Simulation summary

(0001) D019 Fe3Ge surface, 4.2 Å slab / PBEsol / mean nearest-neighbour distance 2.449 Å / height difference between the highest and lowest nuclei in the film 2.540 Å / shortest interatomic distance 2.412 Å
(10-10) Nb2C surface (P-3m1), 10.8 Å slab / PBE / mean nearest-neighbour distance 2.158 Å / height difference between the highest and lowest nuclei in the film 9.454 Å / shortest interatomic distance 2.099 Å
PbSe (Cmcm), sheet, 3-layer / rev-vdW-DF2 / mean nearest-neighbour distance 2.836 Å / vertical height h between the lowest and highest atoms 14.85 Å / mean interlayer distance 5.997 Å
(100) Sr2HfTiO6 surface (I4/m), 5.6 Å slab / PBEsol / mean nearest-neighbour distance 2.005 Å / height difference between the highest and lowest nuclei in the film 4.746 Å / shortest interatomic distance 1.765 Å
AuCuSn2, (10-10) film, around 7 angstroms thick, outermost tin swapped out for gallium / PBEsol / mean nearest-neighbour distance 2.564 Å / vertical height h between the lowest and highest atoms 4.727 Å / nearest-neighbor distance between a substituted site and the rest of the film 2.512 Å
Ir2P, (111) film, around 10 angstroms thick, outermost iridium swapped out for ruthenium / PBE / mean nearest-neighbour distance 2.400 Å / vertical height h between the lowest and highest atoms 7.902 Å / nearest-neighbor distance between a substituted site and the rest of the film 2.396 Å
(11-20) In5P2As3 surface (R3m), 8.5 Å slab / PBEsol / mean nearest-neighbour distance 2.571 Å / height difference between the highest and lowest nuclei in the film 7.094 Å / shortest interatomic distance 2.513 Å
WSTe (R3m), sheet, 3-layer / PBE+D3(BJ) / mean nearest-neighbour distance 2.522 Å / vertical height h between the lowest and highest atoms 16.23 Å / mean interlayer distance 6.413 Å
HfZrS4 (C2/m), sheet, 2 layers / PBE+D3(BJ) / mean nearest-neighbour distance 2.541 Å / vertical height h between the lowest and highest atoms 8.689 Å / mean interlayer distance 5.768 Å
(001) beta-BeO surface, 9.4 Å slab / PBEsol / mean nearest-neighbour distance 1.585 Å / height difference between the highest and lowest nuclei in the film 8.037 Å / shortest interatomic distance 1.557 Å
(010) Nb2AsP surface (Imm2), 3.4 Å slab / PBE / mean nearest-neighbour distance 2.452 Å / height difference between the highest and lowest nuclei in the film 4.822 Å / shortest interatomic distance 2.412 Å
SnSb (I-4m2), (100) surface, 9.1 Å film / PBE / mean nearest-neighbour distance 3.027 Å / height difference between the highest and lowest nuclei in the film 5.975 Å / shortest interatomic distance 3.017 Å